Calculated properties

crystal & symmetry & case & method & remark & result \\
\hline
AgNaBeF4 & P6_3, hexagonal & - & r2SCAN & - & ΔHf -2.65 eV per atom \\
TbMn6Sn4Ge2 & P6/mmm & - & PBE & - & lattice parameter a 5.347 Å; c-axis lattice parameter 8.722 Å \\
CsCl-type CaPd & Pm-3m & - & PBEsol & doubtful & Fermi-surface average of vF 6.515 10⁵ m/s \\
HfZrCN & Pm, monoclinic & uniaxially strained by +2% along [010], zero transverse strain & PBE & - & electronic DOS in a window of about ±0.4 eV centered on the Fermi energy 0.239 states/eV per atom \\
SrCaMn2Bi4 & P4mm, tetragonal & - & PET-OMat-S (machine-learned potential) & not the ground state & frequency of the lowest Γ-point optical mode (negative values denote imaginary frequencies) -48.98 1/cm \\
1T-titanium(IV) selenide & - & +1% isotropic strain within the (0001) plane & rev-vdW-DF2 & doubtful: the average over energy may be far from the value at the Fermi level itself, and can even change the other way & electronic DOS in a window of about ±0.2 eV centered on the Fermi energy 0.341 states/eV per atom \\
Li2ZrTeO6 & R3 & - & LDA+SOC & - & average electron effective mass 0.82 mₑ \\
WMoCuAl5 & P4/mmm, tetragonal & [110], [001] shear strain component = +1.5% & PBEsol & - & average distance from each atom to its closest neighbor 2.654 Å; minimum distance from Al to its nearest neighbors 2.653 Å; maximum distance from Al to its first-shell neighbors 2.864 Å \\